Simulation summary

formula	symmetry	functional	result
Cd2MgSTe2	P3m1	PBEsol	atomic volume 30.5 A^3/atom
AgFr$_4$Br$_3$	#65	r²SCAN	CBM effective mass 0.52 mₑ
TiHf$_2$C$_3$	#139	r²SCAN	ρ 10.35 g/cc; mean nearest-neighbour (NN) spacing 2.222 Å; lattice parameter a 3.223 Å; c 13.61 Å; avg. NN distance at the Ti site (6 neighbors) 2.257 Å
Ag$_2$SrSe$_2$	#139	rSCAN	calculated lowest direct bandgap 0.975 eV